Computed values

At the r²SCAN+rVV10 shifted to the HSE06 gap level, the potassium bromide KBr$_{7}$ (space group Cmcm, no. 63) shows a long-wavelength index of refraction of 2.12, an optical dielectric constant of 4.49, a refractive index at 589 nm of 2.40, a Δn(λ → ∞) of 0.868, a birefringence Δn at 589 nm of 1.000 and a direct-transition absorption onset at α = 1 × 10⁴ cm⁻¹ of 2.18 eV.

At the r²SCAN shifted to the HSE06 gap level, the indium oxide InO (space group I4/mmm, no. 139) shows a calculated absorption threshold measured from the band-gap energy of 0.02 eV, a direct-transition absorption onset at α = 10 × 10⁴ cm⁻¹ of 3.61 eV and a limiting efficiency of a 0.5-micrometre-thick solar cell based on the direct absorption spectrum of 28.9 %.